[DFT (r2SCAN)] α-Ga2O3, Mg_Ga defect, defect charge of +1: distance from Mg to O (the 4th nearest O) = 1.99 Å, stretching force constant between Mg and O (the 4th nearest O) = 5.2 eV/Å², distance from Mg to O (the 5th nearest O) = 2.11 Å, stretching force constant between Mg and O (the 5th nearest O) = 2.2 eV/Å², distance from Mg to O (the 6th nearest O) = 2.20 Å, stretching force constant between Mg and O (the 6th nearest O) = 0.1 eV/Å²